Simulation summary

| Compound | Case | Functional | Remark | Result |
|---|---|---|---|---|
| InGaZnO4 in a low-density amorphous state at 5.53 g/cm³ | Ga atom (bonded to 4 O at 1.81 to 1.90 Å), sample 8, generated by quenching, no defect introduced | LAK on r²SCAN geometries | such values missed their lab check; a learned potential made the glass | nuclear quadrupole coupling constant C_Q of ⁷¹Ga 18.8 MHz |
| Ga2O3 (amorphous) | Ga atom (bonded to 4 O; 3.40 Å from the defect) at interstitial H (charge -1; as H on metal; nearest metals Ga at 1.5 Å, Ga at 2.3 Å, Ga at 3.0 Å, Ga at 3.4 Å and Ga at 3.5 Å) | DFT-r2SCAN | such values missed their lab check; a learned potential made the glass; usually not the lowest form at this charge; includes a lasting rearrangement of the glass; the sign means little, as η is near 1 | nuclear quadrupole coupling constant C_Q of ⁷¹Ga 8.8 MHz; electric-field-gradient (EFG) asymmetry η 1 |
| amorphous Ga-Zn oxide (Ga:Zn = 1:2) | Ga atom (with a share of the trapped electrons; neighbours O at 1.88, 1.90 and 1.97 Å; nearest metal Zn at 2.39 Å; 3.44 Å from the defect) at an O vacancy holding one H (charge -1; as H on metal; the missing O was bonded to 2 Ga and 2 Zn; nearest metals Ga at 1.8 Å, Zn at 2.6 Å, Zn at 2.8 Å, Zn at 3.3 Å and Zn at 3.4 Å) | HSE06 on r²SCAN geometries | such values missed their lab check; a learned potential made the glass; metals trap two of the electrons, and in HSE06 such forms are almost never as stable as charge +1; includes a lasting rearrangement of the glass | nuclear quadrupole coupling constant C_Q of ⁷¹Ga -25.6 MHz; electric-field-gradient (EFG) asymmetry η 0.61 |
| amorphous ternary oxide containing indium and gallium in a mole ratio of 1 to 5 | Ga atom (bonded to 5 O; to 4 O without the defect; 3.09 Å from the defect) at an O vacancy holding one H (charge -1; as H on metal; the missing O was bonded to 3 Ga; nearest metals Ga at 2.1 Å, Ga at 2.2 Å, Ga at 2.3 Å, Ga at 3.1 Å and Ga at 3.7 Å) | DFT-r2SCAN | such values missed their lab check; a learned potential made the glass; metals trap two of the electrons, and in HSE06 such forms are almost never as stable as charge +1; includes a lasting rearrangement of the glass | nuclear quadrupole coupling constant C_Q of ⁷¹Ga 9.4 MHz; electric-field-gradient (EFG) asymmetry η 0.74 |
| amorphous In-Ga-Zn oxide (In:Ga:Zn = 1:3:2) | Ga atom (bonded to 5 O; 3.70 Å from the defect) at an O vacancy holding two H (charge 0; as two H on metals; the missing O was bonded to 1 Ga and 3 Zn; nearest metals Ga at 1.8 Å, Zn at 2.0 Å, Zn at 2.2 Å, Zn at 2.2 Å and Ga at 3.0 Å) | LAK on r²SCAN geometries | such values missed their lab check; a learned potential made the glass | nuclear quadrupole coupling constant C_Q of ⁷¹Ga 31.1 MHz |
| amorphous ternary oxide containing gallium and zinc in a mole ratio of 1 to 1 | Ga atom (bonded to 4 O; 3.17 Å from the defect) at an O vacancy (charge +2; the missing O was bonded to 1 Ga and 2 Zn; nearest metals Ga at 1.8 Å, Zn at 2.1 Å, Zn at 2.2 Å, Ga at 3.2 Å and Zn at 3.5 Å) | LAK on r²SCAN geometries | such values missed their lab check; a learned potential made the glass | nuclear quadrupole coupling constant C_Q of ⁷¹Ga 31.1 MHz |
| amorphous InGaZnO_x (In/Ga/Zn molar ratio 1/1/4) | Ga atom (bonded to 4 O; 3.38 Å from the defect) at an O vacancy holding one H (charge -1; as H on metal; the missing O was bonded to 2 Ga and 1 Zn; nearest metals Ga at 1.8 Å, Zn at 1.9 Å, Ga at 2.7 Å, Ga at 3.1 Å and Ga at 3.4 Å) | LAK on r²SCAN geometries | such values missed their lab check; a learned potential made the glass; it may ionize in a larger cell; metals trap two of the electrons, and in HSE06 such forms are almost never as stable as charge +1 | nuclear quadrupole coupling constant C_Q of ⁷¹Ga 30.9 MHz |
| amorphous In-Ga oxide (In:Ga = 3:1) | Ga atom (neighbours O at 1.82, 1.82 and 1.84 Å; H at 1.61 Å; nearest metal Ga at 2.85 Å; 1.61 Å from the defect) at an O vacancy holding one H (charge +1; as H on metal; the missing O was bonded to 1 In and 2 Ga; nearest metals Ga at 1.8 Å, Ga at 2.2 Å, In at 2.3 Å, In at 3.2 Å and Ga at 3.2 Å) | LAK on r²SCAN geometries | such values missed their lab check; a learned potential made the glass | nuclear quadrupole coupling constant C_Q of ⁷¹Ga 12.0 MHz; electric-field-gradient (EFG) asymmetry η 0.47 |
| amorphous InGaZnO_x (In/Ga/Zn molar ratio 5/1/3) | Ga atom (bonded to 5 O at 1.86 to 2.09 Å), sample 3, generated by quenching, no defect introduced | DFT-r2SCAN | such values missed their lab check; a learned potential made the glass | nuclear quadrupole coupling constant C_Q of ⁷¹Ga -24.8 MHz; electric-field-gradient (EFG) asymmetry η 0.31 |